Simulation summary

| Formula | System | Method | WBI of the In–N bond to the leaving group | IAO partial charge of the central In [e] | Leaving-nitrogen IAO charge [e] |
|---|---|---|---|---|---|
| TS2 structure on the In–N cleavage pathway of In(OH)F(H2O)-NHIn(OH)2(H2O) (a molecular model of InN) reacting with HCl in water | 3 further explicit waters, etchant at 1 mol/L, its parts already together, a path on which the metal first binds the new group; at this point: In-N breaks and H transfer | ωB97M-V/SMD//B3LYP-D4 | 0.11 | 1.48 | -1.02 |
| the second transition state in the aqueous cleavage of the In-N bond of InF2(H2O)-NHIn(OH)2(H2O) (a cluster model of InN) by F⁻ | 3 further explicit waters, etchant at 1 mol/L, a path on which the metal first binds the new group; at this point: In-N breaks | ωB97M-V/SMD//B3LYP-D4 | 0.10 | 1.62 | -1.03 |